{"compound": "bare Ir(111)", "system": "Zr atom (bonded to 4 N, and to 2 Ir of the surface) of intact adsorbed Zr(NEtMe)4, coverage 0.63 per nm²", "method": "PBEsol ΔSCF on r2SCAN+rVV10 geometries", "remark": "its lab check passed, but had no case like this; its calibration, in a metal, may not carry over; less sure for a transition metal in a compound", "E_B(Zr 3d5/2) (E_F = 0, calibrated to one experimental line) [eV]": 179.91}
{"compound": "β-Ga2O3", "space_group": "C2/m", "system": "C on O's site next to a vacancy of O, on the O site with 4 Ga neighbours at a mean 2.01 Å and the O site with 3 Ga neighbours at a mean 1.87 Å, net spin 0 μB at charge +2 and 1 μB at charge +1, in a metastable form at charge +1", "method": "DFT (r2SCAN)", "remark": "one charge is never the lowest (negative U); one vibration describes it poorly; from an extrapolated curve; such values missed their lab check", "mean number of phonons emitted (Huang–Rhys factor) on relaxing in charge state +1 from the charge +2 geometry": 73}
{"compound": "amorphous Ru36Si54N10", "system": "melt-quenched", "method": "LDA on PBEsol geometries", "remark": "a learned potential made the glass", "density of states at the Fermi energy N(E_F) [states/(eV atom)]": 0.27}
{"compound": "one Ar atom on free-standing graphene with a 16-atom hole (four rings, fused as in pyrene) whose 10 rim atoms are replaced by O", "method": "rev-vdW-DF2 on r2SCAN+rVV10 geometries", "remark": "r2SCAN+rVV10 missed its lab check on the few such cases measured", "physisorption energy (negative if bound) [eV]": -0.074}
{"compound": "hydroxylated m-HfO2(-111) surface (OH coverage: 2.3 nm⁻² terminal, 2.3 nm⁻² bridging)", "system": "band of the antisymmetric Mo-F stretch of F bonded to Mo (one mode per cell) at the reacting site before the step O-MoF5* + H2O → O-MoF4(OH)* + HF (earlier: MoF6 binds at O-H and loses F as HF), 1.3 nm² supercell", "method": "rev-vdW-DF2", "remark": "such values missed their lab check in r2SCAN+rVV10; other bonds also changed, which the equation doesn't show", "ν̃_harm [cm-1]": 631}
{"compound": "hydrogenated amorphous silicon carbide (SiC:H) with 42% H (modelled as Si40C44H60)", "system": "reaction Si-C + HBr → Si-Br + H-C of one molecule with one Si-C bond, at one 1.92 Å bond picked as typical, with the attacked Si bonded to 4 C, and the leaving C to 2 H and 2 Si at angles of 103°, 109° and 120° to the bond, before the molecule comes", "method": "r2SCAN+rVV10", "remark": "the glass is a bond-switching model", "q_Bader(attacked Si) [e]": 2.67, "Bader charge on the leaving C atom [e]": -1.38}
{"compound": "monoclinic ZrO2", "system": "Zr-site Ga, charge +2, spin 3/2, about C1 symmetry, nucleus: O with 1 Ga at 1.92 Å and 3 Zr at 2.22 to 2.47 Å, 3.25 Å from the atom with the most spin", "method": "r2SCAN on HSE06 geometries", "remark": "a lower, rearranged state exists", "¹⁷O quadrupolar coupling constant C_Q [MHz]": -2.58, "site spin magnetisation (Voronoi-cell integration) [electrons]": 0.057}
{"compound": "Ag(111) surface carrying 4.6 adsorbed sulfur atoms per nm², with no termination before adsorption", "system": "surface unit cell of 0.86 nm²", "method": "r2SCAN+rVV10", "remark": "a rebuilt layer, which a real surface needn't reach", "Q_Bader (mean, before modification) of surface Ag that ends up bonded to 1 added S [e]": -0.01, "mean net atomic charge (Bader) after modification, surface Ag with 1 added S neighbours [e]": 0.13, "initial mean bond distance to back-bonded Ag neighbors, intact bonds, for surface Ag that takes up 1 added S [angstrom]": 2.881, "mean d(Ag–Ag) of intact back bonds, post-modification, surface Ag with 1 added S [angstrom]": 2.884}
{"compound": "GaN(10-10) with each surface Ga terminated by one F and each surface N by one H", "system": "etch step *GaF + HF(g) → *GaF-F + H (on 1 N) (HF splitting its H-F bond), 0.99 nm² supercell", "method": "rev-vdW-DF2//r2SCAN+rVV10", "remark": "not checked against measurements", "E_ads of the reactant (negative if bound) [eV]": -0.51, "reaction energy from separated reactants to product [eV]": 0.36}
{"compound": "third saddle point on the path by which the HF2⁻ anion cleaves the Si–N bond of the silicon nitride model compound Si(OH)3-NHSiH3 in water", "system": "4 further explicit waters, etchant at 1 mol/L, associative path; at this point: Si-N breaks", "method": "B3LYP-D4/C-PCM", "interatomic distance r(Si-N) for the bond to the departing group [angstrom]": 2.416, "imaginary frequency (absolute value) [cm-1]": 146}
{"compound": "gaseous Pt(CO)2(PMe3)", "system": "name: dicarbonyl(trimethylphosphine)platinum", "method": "ωB97M-V//ωB97X-D3(BJ)", "contribution of carbon 2p atomic orbitals to the molecular orbital holding the excess electron in the relaxed anion [%]": 53, "contribution of oxygen 2p atomic orbitals to the molecular orbital holding the excess electron in the relaxed anion [%]": 18, "contribution of phosphorus 3p atomic orbitals to the molecular orbital holding the excess electron in the relaxed anion [%]": 7, "fraction of the excess-electron orbital not spanned by the occupied free-atom shells at the anion equilibrium geometry [%]": 19, "rms radius of the added electron's orbital at the anion equilibrium geometry [angstrom]": 2.6}
{"compound": "interstitial H near the interface of Hf0.5Zr0.5O2/SiO2 on Si(001)", "system": "0.7 Å into the amorphous SiO2 from interface 2, the first interface of SiO2 with Hf0.5Zr0.5O2, bonded to 1 O at charge +1, bonded to 1 Hf + 1 Zr at charge -1, Fermi level at the VBM of Si, against H2 molecules", "method": "hybrid DFT (HSE06)", "remark": "one site in one model; the H stays a proton, with its electrons on the stack's own atoms; not checked against measurements", "formation energy, charge state 0 [eV]": 1.32}
{"compound": "α-cristobalite SiO2(101) surface with 4.9 single silanol groups/nm²", "system": "reaction O-ZrI3* + H2O → O-ZrI2(OH)* + HI (co-reactant's ligand exchange; following O-H* + ZrI4 → O-ZrI3* + HI; the grafted Zr is bonded to one O and one OH of the surface), 1.63 nm² surface cell", "method": "r2SCAN+rVV10", "TS bond length of the new Zr-O bond [angstrom]": 2.03, "TS bond length of the new H-O bond [angstrom]": 1.05, "TS bond length of the new H-I bond [angstrom]": 1.87, "transition-state O-H bond length, shorter of the two bonds broken [angstrom]": 1.29, "transition-state O-H bond length, longer of the two bonds broken [angstrom]": 1.42, "saddle-point distance R(Zr···I) of the bond broken in the reaction [angstrom]": 4.14}
{"compound": "the reaction MoF6* → MoF5* + F* on Mo(110) precovered with 10.7 O per nm²", "system": "1.12 nm² cell", "method": "harmonic transition-state theory on r2SCAN+rVV10//rev-vdW-DF2", "remark": "the same calculation in rev-vdW-DF2 missed its lab check on clean surfaces' barriers; the layer has a lower arrangement that the search missed; the layer rearranges into a higher form than its reference, and a lower one may exist; any barrier to entering the layer is left out", "log10 of the reactive sticking probability at 300 °C, assuming no blocking by the layer": 0.0}
{"compound": "inward diffusion of B at the Ni-terminated δ-Ni2Si(100) surface", "system": "cell axes with b < a < c, 1.9 B/nm², from the most stable site within the top 2.15 Å to the most stable site 2.15–4.3 Å below the surface", "method": "RPBE + harmonic transition-state theory on rescaled rev-vdW-DF2 geometries and vibrations", "remark": "not checked against measurements; a whole plane shifted sideways, so it may depend on the slab's size", "log₁₀[k(200 °C)/s⁻¹]": -8.1, "log₁₀[k(300 °C)/s⁻¹]": -4.5, "log₁₀[k(400 °C)/s⁻¹]": -1.9}
{"compound": "GaN (P63mc) with Bi on 6.25% of the N sites (2.7×10²¹ cm⁻³)", "system": "periodic array of neutral dopants, at the undoped r2SCAN lattice, no spin-orbit coupling", "method": "DFT (r2SCAN)", "remark": "the same calculation in HSE06 missed its lab check; the doped cell is a semimetal", "computed bandgap shift upon doping, measured between the host-like band edges [eV]": 0.085}
{"compound": "AlN", "system": "Al-site Mo, charge -1, spin 2, about C1 symmetry, nucleus: Al with 4 N at 1.82 to 1.90 Å, 3.19 Å from the atom with the most spin", "method": "r2SCAN on HSE06 geometries", "²⁷Al C_Q [MHz]": -4.64, "site spin magnetisation (Voronoi-cell integration) [electrons]": 0.035}
{"compound": "hydrolytic cleavage of the Si-C linkage of SiF3-CH2NH2 by H3O⁺(aq) (cluster model, low-k film as deposited or plasma-treated)", "system": "associative pathway, 3 additional explicit waters, etchant concentration 1 mol/L", "method": "DLPNO-CCSD(T)/CBS//B3LYP-D4 plus ωB97M-V/SMD solvation", "remark": "this method missed its lab check; the change with temperature is unreliable", "log10 of the Eyring rate constant per bond (s⁻¹) at 80 °C and 1 M etchant": -7.0, "log10 of the Eyring rate constant per bond (s⁻¹) at 160 °C and 1 M etchant": -3.5}
{"compound": "amorphous ternary oxide containing gallium and zinc in a mole ratio of 5 to 1", "system": "O atom (of a hydroxyl; neighbours Ga at 1.92 Å (which has 4 O), Ga at 1.95 Å (5 O); H at 0.993 Å; 0.99 Å from the defect) at interstitial H (charge +1; as a hydroxyl; nearest metals Ga at 2.3 Å, Ga at 2.4 Å, Ga at 2.7 Å, Ga at 2.9 Å and Ga at 3.0 Å)", "method": "LAK ΔSCF on r2SCAN geometries", "remark": "a learned potential made the glass; without the cell's charged background, about 0.2 eV higher per unit of positive charge", "O 1s core-level binding energy shift relative to the O average in the defect-free film [eV]": 1.42}
{"compound": "homogeneous gas-phase protolytic reaction between SnCl4 and HBr producing SnBrCl3 and HCl", "method": "transition-state theory with Eckart tunneling on ωB97M-V//ωB97X-D3(BJ)", "remark": "this method missed its lab check on rates", "log10 per-collision reaction probability (HPL, 100 °C)": -13.9, "log10 per-collision reaction probability (HPL, 200 °C)": -11.7, "log10 per-collision reaction probability (HPL, 300 °C)": -10.2, "log10 per-collision reaction probability (HPL, 400 °C)": -9.2}
{"compound": "α-Al2O3", "space_group": "R-3c", "system": "Ga on Al's site next to Y on Al's site, charge -1, spin 1/2, about C1 symmetry, nucleus: O with 3 Al at 1.82 to 2.01 Å, 2.27 Å from the atom with the most spin", "method": "hybrid DFT (HSE06)", "remark": "this charge is never the stable one", "integrated p spin density inside the atomic PAW sphere [electrons]": 0.039}
{"compound": "threefold-coordinated Si atom bonded to two Si and one O, close to the HfSiO4/Si(001) interface", "system": "0.7 Å into the Si from interface 1, the upper (001) face of Si against HfSiO4, total charge 0, reaction: Si-H + H′2 → Si-H′ + HH′", "method": "r2SCAN+rVV10 + transition-state theory with a kT/h prefactor", "remark": "one path at one site in one model; the products have a lower arrangement; the same calculation in HSE06 missed its lab check", "log10 of the reverse-reaction rate per second with zero-point vibrational energy correction, 125 °C": -11.4, "log10 of the reverse-reaction rate per second with zero-point vibrational energy correction, 400 °C": -1.2}
{"compound": "amorphous 1:4:1 indium-gallium-zinc oxide", "system": "H atom (neighbours Ga at 1.68 Å (which has 4 O), In at 2.02 Å (5 O); nearest O at 2.60 and 2.85 Å) at an O vacancy holding one H (charge 0; as H on metal; the missing O was bonded to 1 In, 1 Ga and 1 Zn; nearest metals In at 1.9 Å, Ga at 1.9 Å, Zn at 2.3 Å, Ga at 3.5 Å and Ga at 3.7 Å)", "method": "LAK on r2SCAN geometries", "remark": "not checked against measurements; a learned potential made the glass; it may ionize in a larger cell; this form is never the stable one in HSE06", "¹H Fermi contact hyperfine coupling [MHz]": 41.4, "smallest-magnitude eigenvalue of the ¹H hyperfine matrix [MHz]": 34.6, "middle eigenvalue of the ¹H hyperfine matrix (ordered by magnitude) [MHz]": 35.1, "largest-magnitude principal value of the ¹H hyperfine tensor [MHz]": 54.6}
{"compound": "N dangling bond (backed by two Si) with Se in place of the N near the interface of nitrided SiO2 on Si0.75Ge0.25(110) strained to Si", "system": "0.2 angstroms inside the Si0.75Ge0.25 from interface 2", "method": "DFT (r2SCAN)", "remark": "one site in one model; shallow levels aren't counted", "equilibrium defect charge state across the full band gap of Si0.75Ge0.25 [e]": 0.00}
{"compound": "freestanding (111) film of orthorhombic TiO2 (brookite, space group Pbca) with a thickness of 4 cation layers", "system": "Miller indices referred to a 9.2 × 5.4 × 5.1 Å cell, 4 HF adsorbed per 74 Å² surface cell on each side", "method": "PBEsol on r2SCAN+rVV10 geometries", "remark": "not checked against measurements; sensitive to the arrangement of H", "absolute vacuum-level difference between the two surfaces [eV]": 0.01}
{"compound": "otherwise clean GaAs(001)-β2(2×4)", "system": "reaction PH3(g) + CH3* → PH2* + CH4(g) (exchange with a surface group; the molecule's H atom bonds to the surface group's C atom, and the rest of the molecule stays on the surface) at a surface Ga atom at the trench's edge, a neighbouring As bears H, 2.55 nm² cell", "method": "rev-vdW-DF2//r2SCAN+rVV10", "remark": "not checked against measurements", "E_a from the adsorbed state [eV]": 1.28, "energy of the transition state above the separated reactants [eV]": 0.65, "E_b,rev referenced to the adsorbed products [eV]": 1.07}
{"compound": "Mn at the Σ = 9 (114)[1-10] symmetric tilt grain boundary in fcc Rh", "system": "on Rh sites, solute coverage 0.82 atoms/nm²", "method": "DFT (LDA)", "magnetic moment of the Mn solute [Bohr magnetons]": 3.41}
{"compound": "(OH + H)/Si(100)-(2×1) (one pair per dimer, all OH on one side of the row)", "system": "C atom (bonded to 3 H and Al) of intact adsorbed AlMeCl2, adsorbed at a surface density of 0.85 × 10¹⁴ per cm²", "method": "HSE06 ΔSCF on r2SCAN+rVV10 geometries", "remark": "not checked against measurements; the surface is metastable, as it has a lower form", "core-level C 1s binding-energy shift (relative to C bonded to 3 H and Al in gaseous AlMeCl2) [eV]": -2.14}
{"compound": "gaseous W(CO)5(NMe3)", "system": "name: pentacarbonyl(trimethylamine)tungsten", "method": "binary-encounter-Bethe (BEB) theory on G0W0 levels//ωB97X-D3(BJ)", "remark": "not checked against measurements", "total ionisation cross section σ_ion for 8 eV electrons [Å²]": 0.346, "total ionisation cross section σ_ion for 10 eV electrons [Å²]": 1.67, "total ionisation cross section σ_ion for 12 eV electrons [Å²]": 2.92, "total ionisation cross section σ_ion for 15 eV electrons [Å²]": 5.01, "total ionisation cross section σ_ion for 20 eV electrons [Å²]": 11.5, "total ionisation cross section σ_ion for 30 eV electrons [Å²]": 21.6}
{"compound": "cubic La2O3", "space_group": "Ia-3", "system": "Ti in an interstitial position", "method": "DD-RSH-CAM", "remark": "a lower state may be missing; less sure for a partly filled d or f shell; r2SCAN misplaces the host's 4f levels; a charge may not be stable; the host's gap may be too wide; this method missed its lab check", "(1+/2+) defect level above the top of the valence band [eV]": 5.11, "(1+/2+) defect level below the bottom of the conduction band [eV]": 1.11, "(0/1+) defect level above the top of the valence band [eV]": 5.34, "(0/1+) defect level below the bottom of the conduction band [eV]": 0.88}
{"compound": "reaction Ni(Me-amd)2* → Ni(CH3NC(CH3)NCH2)(Me-amd)* + H* on Ni/Si-terminated NiSi(010) (axes b < a < c)", "system": "Me-amd: N,N'-dimethylacetamidinate", "method": "optB88-vdW//rev-vdW-DF2", "remark": "this method puts whole depositions too far uphill; the surface itself rearranges", "reaction energy E_rxn, non-interacting separate adsorbates [eV]": -0.42}
{"compound": "amorphous-phase Si2N2O", "system": "reaction Si-O + CH3OH → Si-OCH3 + H-O of one molecule with one Si-O bond, at one 1.63 Å bond picked for a low transition state and for a low product, with the attacked Si bonded to 3 O and 1 N, and the leaving O to 2 Si at an angle of 120° to the bond, in the product", "method": "r2SCAN+rVV10", "remark": "a learned potential made the glass; the attacked bond doesn't fully break", "q_Bader(attacked Si) [e]": 3.22, "Bader charge on the leaving O atom [e]": -1.56, "net atomic charge of the molecule's O from Bader analysis [e]": -1.40, "Bader charge of the transferred hydrogen [e]": 0.67}